Computed values

NiZn4 (P2_13) / r2SCAN meta-GGA / mass density 8.18 g/cc / formation energy ΔEcp relative to the most competing phases 22 meV/atom / atomization energy per atom 2.26 eV atom⁻¹ / DOS at the Fermi level 0.21 per eV per atom
MgPd8 (I4/mmm) / r2SCAN meta-GGA / mass density 10.78 g/cc / formation energy ΔEcp relative to the most competing phases 4 meV/atom / atomization energy per atom 4.06 eV atom⁻¹ / DOS at the Fermi level 1.35 per eV per atom